Computed values

According to DFT (PBE), a (100) slab of tetragonal HfO2 (hafnium oxide) (space group P42/nmc, no. 137) (8.9-Å-thick slab) has an electron affinity χ of 1.74 eV. In the lab, HfO2 (phase not stated) shows an electron affinity of 2.7 eV.
According to DFT-LDA, the (110) surface of LaSO (space group Cmce) (8.0 Å film) has an electron affinity χ of 1.90 eV.
According to PBE+U, the orthorhombic ordered Hf0.5Ti0.5O2(010) surface (space group P21212, no. 18) (7.6-Å-thick slab) has an electron affinity χ of 3.41 eV.
According to r²SCAN+D3(BJ), a sheet of In5GaSe4S2 (space group Cm) (2 layers) has an electron affinity χ of 4.48 eV.
According to DFT (PBEsol), the monoclinic ordered Ga0.5Al0.5As(010) surface (space group Cm, no. 8) (10.1-Å-thick slab) has an electron affinity χ of 4.47 eV.
At the DFT (PBE) level, the hexagonal diamond silicon(0001) surface (space group P63/mmc, no. 194) (H-terminated 6.4 Å slab) shows an electron affinity χ of 3.56 eV.
According to DFT (PBE), a (110)-oriented slab of YScN2 (around 10 Å thick, {100} surface in the parent cubic setting, substitutional Ga on the outermost Y sites) has an electron affinity χ of 4.48 eV.
At the PBEsol+D3(BJ) level, the anti-CdCl2-type cesium oxide(11-20) surface (18.6-Å-thick slab) shows an electron affinity χ of 1.38 eV. As measured, Cs2O (R-3m) has an electron affinity of 0.6 eV (n-type).
According to r2SCAN meta-GGA, the wurtzite silver bromide(11-20) surface (space group P63mc, no. 186) (13.1-Å-thick slab) has an electron affinity χ of 4.49 eV. In experiments on AgBr (Fm-3m), the electron affinity is 3.5 eV.
According to PBE+D3, a sheet of In2SeS (space group P3m1) (2 layers) (remark: doubtful) has an electron affinity χ of 4.70 eV.
At the DFT (PBE) level, the (11-20) surface of In2GaAlO6 (space group R-3) (10.5 Å film) shows an electron affinity χ of 5.22 eV.
At the PBE0@PBE level, a (001) slab of monoclinic YNbO4 (yttrium niobate) (space group P2/c, no. 13) (5.3-Å-thick slab) shows an electron affinity χ of 2.03 eV.
According to DFT-LDA, the (001) surface of Mg2ZnO3 (space group I4/mmm) (12.7 Å film) has an electron affinity χ of 2.60 eV.
According to DFT (PBE), the (11-20) surface of AlBN2 (space group R3m) (8.6 Å film) has an electron affinity χ of 2.58 eV.
At the DFT (PBE) level, the (010) surface of GaAlSb2 (space group Pmc21) (7.5 Å film) shows an electron affinity χ of 3.75 eV.
At the HSE06@PBE level, the trigonal CsInI2(10-10) surface (space group P-3m1, no. 164) (4.5-Å-thick slab) shows an electron affinity χ of 2.54 eV.